r²SCAN+U run on GdV0.125Ga0.875O3 (space group Pnma), random substitutional alloy finished: mean magnitude of m_s(Gd) inside atomic spheres = 6.86 Bohr magnetons, mean magnitude of m_s(V) inside atomic spheres = 1.49 Bohr magnetons
r²SCAN+U run on CaVAlO4 (space group Pnma), random substitutional alloy finished: mean magnitude of m_s(V) inside atomic spheres = 1.50 Bohr magnetons
r²SCAN+U run on NiW0.125Mo0.875O4 (space group P2/c), random substitutional alloy finished: mean magnitude of m_s(Ni) inside atomic spheres = 1.69 Bohr magnetons
r²SCAN+U run on Ni2Si0.875Ge0.125O4 (space group Fd-3m), random alloy finished: mean magnitude of m_s(Ni) inside atomic spheres = 1.70 Bohr magnetons, mean magnitude of m_s(O) inside atomic spheres = 0.07 Bohr magnetons
r²SCAN run on Ga1.917Rh0.083Se3 (space group Cc), random alloy finished: mean magnitude of m_s(Rh) inside atomic spheres = 0.97 Bohr magnetons
r²SCAN run on Ni0.5Fe0.5Al (space group Pm-3m), random alloy finished: mean magnitude of m_s(Fe) inside atomic spheres = 1.91 Bohr magnetons
r²SCAN+U run on GdTi0.75Fe0.25O3 (space group Pnma), random substitutional alloy finished: mean magnitude of m_s(Gd) inside atomic spheres = 6.84 Bohr magnetons, mean magnitude of m_s(Ti) inside atomic spheres = 0.45 Bohr magnetons, mean magnitude of m_s(Fe) inside atomic spheres = 3.41 Bohr magnetons
r²SCAN run on Ni2.25Ag0.75Pt (space group Pm-3m), random substitutional alloy finished: mean magnitude of m_s(Ni) inside atomic spheres = 0.92 Bohr magnetons, mean magnitude of m_s(Pt) inside atomic spheres = 0.27 Bohr magnetons
r²SCAN run on MnCoSi0.25Ge0.75 (space group Pnma), random alloy finished: mean magnitude of m_s(Mn) inside atomic spheres = 3.49 Bohr magnetons, mean magnitude of m_s(Co) inside atomic spheres = 0.77 Bohr magnetons, mean magnitude of m_s(Ge) inside atomic spheres = 0.09 Bohr magnetons, mean magnitude of m_s(Si) inside atomic spheres = 0.11 Bohr magnetons
r²SCAN+U run on V1.75In0.25O3 (space group C2/c), random substitutional alloy finished: mean magnitude of m_s(V) inside atomic spheres = 1.47 Bohr magnetons
r²SCAN run on Ga1.917Ag0.083O3 (space group C2/m), random substitutional alloy finished: mean magnitude of m_s(Ag) inside atomic spheres = 0.79 Bohr magnetons
r²SCAN run on Fe0.25Mn0.75B4 (space group Pnnm), random alloy finished: mean magnitude of m_s(Fe) inside atomic spheres = 0.12 Bohr magnetons, mean magnitude of m_s(Mn) inside atomic spheres = 0.68 Bohr magnetons
r²SCAN run on Ru0.5Co0.5 (space group P63/mmc), random substitutional alloy finished: mean magnitude of m_s(Co) inside atomic spheres = 1.80 Bohr magnetons, mean magnitude of m_s(Ru) inside atomic spheres = 0.13 Bohr magnetons
r²SCAN run on Y3.75Zr1.25Ge3 (space group P63/mcm), random substitutional alloy finished: mean magnitude of m_s(Zr) inside atomic spheres = 0.18 Bohr magnetons
r²SCAN run on Mn0.75Co0.25B (space group Pnma), random alloy finished: mean magnitude of m_s(Co) inside atomic spheres = 0.83 Bohr magnetons, mean magnitude of m_s(Mn) inside atomic spheres = 2.10 Bohr magnetons, mean magnitude of m_s(B) inside atomic spheres = 0.09 Bohr magnetons
r²SCAN+rVV10 run on In0.75Mo0.25P (space group F-43m), random substitutional alloy finished: mean magnitude of m_s(Mo) inside atomic spheres = 1.17 Bohr magnetons